Task: estimate the DFT-r2SCAN result for Y4Ni3Ga (space group Pmm2).
Answer: electron occupation of the 4d subshell per yttrium atom 2.1, band center ε_4d − E_F of occupied Y states -1.89 eV, electron occupation of the 3d subshell per nickel atom 8.9, band center ε_3d − E_F of occupied Ni states -1.82 eV, electron occupation of the 4s subshell per gallium atom 1.2 and band center ε_4s − E_F of occupied Ga states -6.58 eV

Q: What does r²SCAN+rVV10 give for Ac2SeS2 (space group P-3m1)?
A: The electron occupation of the 6d subshell per actinium atom is 1.7, the electron occupation of the 5f subshell per actinium atom is 0.5, the mean energy of the filled actinium 5f states measured from the valence band edge is -2.22 eV, the electron occupation of the 4p subshell per selenium atom is 4.7, the mean energy of the filled selenium 4p states measured from the valence band edge is -1.32 eV and the electron occupation of the 3p subshell per sulfur atom is 4.6.

Task: estimate the r²SCAN+U result for Ba2Ni(OH)6 (space group P21/c).
Answer: electron occupation of the 5p subshell per barium atom 5.9, mean energy of the filled barium 5p states measured from the valence band edge -10.63 eV, electron occupation of the 3d subshell per nickel atom 8.2, mean energy of the filled nickel 3d states measured from the valence band edge -2.25 eV, electron occupation of the 2p subshell per oxygen atom 5.2 and mean energy of the filled oxygen 2p states measured from the valence band edge -2.70 eV

Q: What does r²SCAN+rVV10 give for C7H10OS4Si (space group P-1)?
A: The electron occupation of the 1s subshell per hydrogen atom is 0.6, the mean energy of the filled hydrogen 1s states measured from the valence band edge is -5.02 eV, the electron occupation of the 3p subshell per silicon atom is 1.6, the mean energy of the filled silicon 3p states measured from the valence band edge is -3.43 eV, the electron occupation of the 2p subshell per carbon atom is 3.1 and the mean energy of the filled carbon 2p states measured from the valence band edge is -4.79 eV.